{"formula": "aluminum–scandium neutral-atom pair in isolation", "case": "most stable electronic state found within the spin-unrestricted approach", "xc": "scalar-relativistic r²SCAN", "expectation value of the total spin-squared operator S² at r = 0.45 Å": 0.00, "expectation value of the total spin-squared operator S² at r = 0.5 Å": 0.00, "expectation value of the total spin-squared operator S² at r = 0.6 Å": 0.00, "expectation value of the total spin-squared operator S² at r = 0.7 Å": 0.00, "expectation value of the total spin-squared operator S² at r = 0.8 Å": 0.00, "expectation value of the total spin-squared operator S² at r = 0.9 Å": 6.09}
{"formula": "amorphous-phase InGaZnO4", "case": "Zn atom (neighbours O at 1.88, 1.89 and 1.94 Å; nearest metal Zn at 2.84 Å; 2.19 Å from the defect) at an O vacancy (charge +2; the missing O was bonded to 2 In and 2 Zn; nearest metals Zn at 2.2 Å, In at 2.4 Å, In at 2.4 Å, Ga at 3.0 Å and Zn at 3.5 Å)", "xc": "LAK ΔSCF on r²SCAN geometries", "remark": "not checked against measurements; a learned potential made the glass; includes a lasting rearrangement of the glass; without the cell's charged background, about 0.2 eV higher per unit of positive charge", "Zn 2p binding energy relative to the average for zinc in the defect-free film [eV]": 0.82}
{"formula": "bare Ru(0001)", "case": "inhibitor layer of thiophene (bound by thiophene → C4H4S*), 1.57 nm² cell", "xc": "optB88-vdW//r²SCAN+rVV10", "remark": "r2SCAN+rVV10 missed its lab check on layers' densities and losses; a denser layer of further products may form", "saturated surface coverage, with filling stopped when sites run out or the energy gain per further molecule is more than 2.2 eV below that of the first [molecules per nm²]": 2.5}
{"formula": "appearance of H⁺ from gaseous GeH2FCl under electron impact (co-products: GeHFCl + 2 e⁻)", "xc": "B2GP-PLYP-D3(BJ)//ωB97X-D3(BJ)", "remark": "not checked against measurements", "thermochemical threshold E_th(0 K) [eV]": 17.00}
{"formula": "In-Zn-O in the amorphous phase (In:Zn at. ratio 1:3)", "case": "O atom (bonded to 4 Zn; 3.68 Å from the defect) at interstitial H (charge +1; as a hydroxyl; nearest metals Zn at 2.5 Å, In at 2.6 Å, Zn at 2.6 Å, Zn at 2.6 Å and Zn at 2.6 Å)", "xc": "LAK on r²SCAN geometries", "remark": "such values missed their lab check; a learned potential made the glass", "C_Q(¹⁷O) [MHz]": 4.88}
{"formula": "aqueous Ge(OH)2F-OSiH3 + H3PO4 reaction (Ge–O cleavage, SiGe oxide cluster model)", "case": "associative attack at 1 molar etchant, with 3 more water molecules included explicitly", "xc": "ωB97M-V/SMD//B3LYP-D4", "remark": "this method missed its lab check", "Gibbs energy of activation at 25 °C taken as the largest increase from the reactants or any preceding minimum [kJ/mol]": 49.5, "log10 of the Eyring rate constant per bond (s⁻¹) at 25 °C and 1 M etchant": 4.1, "per-bond log_10(k_TST/L mol⁻¹ s⁻¹) at 25 °C in the dilute limit": 4.1}
{"formula": "amorphous phase of In-Ga-Zn-O with 2:1:1 cation stoichiometry", "case": "O atom (bonded to 1 In, 1 Ga and 2 Zn at 1.87 to 2.17 Å), defect-free, melt-quenched sample 1", "xc": "r²SCAN with semicore states", "remark": "such values missed their lab check; a learned potential made the glass", "C_Q(¹⁷O) [MHz]": 3.15}
{"formula": "organosilicate glass (SiCOH) with 25% of its bridges as Si-CH2-Si (Si32C16O48H32 model)", "case": "reaction Si-O + HBr → Si-Br + H-O of one molecule with one Si-O bond, one bond chosen as representative, 1.6 Å long, coordination 4 O at the attacked Si and 2 Si at the leaving O, angle at that O 158°", "xc": "transition-state theory on r²SCAN+rVV10", "remark": "not checked against measurements; the glass is a bond-switching model; the attacked bond doesn't fully break; no tunnelling or back reaction", "log10 of the frequency factor in s⁻¹ at 25 °C, zero-point term included": 11.0, "log10 of the rate constant in s⁻¹ from the pre-reaction complex at 400 °C": -3.4, "log10 of the reaction rate per bond in s⁻¹ at 400 °C, in equilibrium with the gas at 1 bar": -7.7, "log10 of the frequency factor in s⁻¹ at 400 °C, zero-point term included": 11.7, "log10 of the rate constant in s⁻¹ from the pre-reaction complex at 900 °C": 3.3, "log10 of the reaction rate per bond in s⁻¹ at 900 °C, in equilibrium with the gas at 1 bar": -1.9}